{"formula": "HfTiPt₉In", "sg": "I4/mmm, tetragonal", "case": "pressure: 8 GPa", "xc": "DFT (r2SCAN)", "a-axis lattice constant [Å]": 5.577, "unit-cell parameter c [Å]": 23.64, "ρ [g/cm^3]": 18.95, "average nearest-neighbor distance [Å]": 2.739, "shortest bond length from Ti to its first coordination sphere [Å]": 2.703, "distance from Ti to its farthest first-shell neighbor [Å]": 2.801}
{"formula": "scheelite-type YVO₄", "sg": "I4₁/a, tetragonal", "case": "uniaxial strain ε = -1.5% along [001]", "xc": "TM", "remark": "doubtful", "electron effective mass m* [m₀]": 3.13}
{"formula": "Ti₃Ta₃C₄", "sg": "P3m1, trigonal", "xc": "DFT-PBEsol", "formation enthalpy [eV/atom]": -0.63}
{"formula": "NaLaPb2O6", "sg": "P4/mmm", "xc": "revTPSS", "electronic density of states near the Fermi level (within about 0.2 eV) [states/eV per atom]": 0.195}